Simulation summary

SrPbCl4, (11-20) film, about 8 Å thick ({110} on the underlying cubic axes) by DFT-LDA -> electron affinity 3.07 eV
β-silver aluminium oxide(010) slab, slab thickness = 10.3 Å by HSE06@PBE -> electron affinity 4.89 eV
α-quartz germanium oxide(0001) slab, slab thickness = 19.0 Å by GGA-PBEsol -> electron affinity 4.99 eV
ordered In0.5Al0.5N(11-20) slab in P3m1, no. 156, slab thickness = 9.9 Å by GGA-PBEsol -> electron affinity 4.31 eV